Formula & Space group & Theory & Result \\
\hline
TlCoPaS3 & Cmcm & DFT (r2SCAN) & abs(m_spin) on Co (SOC) 1.69 Bohr magnetons; abs(m_spin) on Pa (SOC) 0.50 Bohr magnetons; net spin moment with SOC 1.03 μB per formula unit \\
MoPt₆Al & P4/mmm & DFT (r2SCAN) & abs(m_spin) on Mo (SOC) 0.94 Bohr magnetons; net spin moment with SOC 1.19 μB per formula unit \\
Ni₂Co₂Te₅ & P1̄ & DFT (r2SCAN) & abs(m_spin) on Co (SOC) 1.25 Bohr magnetons \\
Tl2NiPdCl6 & Fm-3m & r2SCAN+U & abs(m_spin) on Ni (SOC) 1.52 Bohr magnetons; abs(m_spin) on Pd (SOC) 1.13 Bohr magnetons \\